Computed values

Formula, Symmetry, Functional, Result
Ag5Zn2Al4, C2/m, r²SCAN, width of the hyperbolic region 0.00 eV; average interband ε₂ between 800 and 2500 nm 47
CrAmCmHfO6, F-43m, r²SCAN+U, formation energy from the elements -3.18 eV per atom
PbU4O12, C2/m, r²SCAN+U, volume 17.3 Å³/atom
NiPu2HfS5, Cmc21, r²SCAN, mean net atomic charge of Ni from Bader analysis 0.23 e; mean net atomic charge of Pu from Bader analysis 1.73 e; mean net atomic charge of Hf from Bader analysis 2.10 e; mean net atomic charge of S from Bader analysis -1.16 e
CaPt5Ga2, Immm, r²SCAN, DOS(EF) 0.30 per eV per atom
PdAg4Zn5, P4/mmm, r²SCAN, elastic shear modulus 24.6 GPa; E 68.9 GPa; ν 0.40; mass per unit volume 9.45 g/cm^3; bulk modulus −V(∂P/∂V) 115 GPa; Ranganathan–Ostoja-Starzewski anisotropy index 18
Ba3Cu2As4, C2/m, r²SCAN+rVV10, C11 91.2 GPa; C12 27.6 GPa; C13 26.8 GPa; C22 128 GPa; C23 36.9 GPa; C33 76.1 GPa
Sc8As3PSe3, R-3m, r²SCAN, ε1 at 633 nm 2.7; Im(ε) at 633 nm 4.8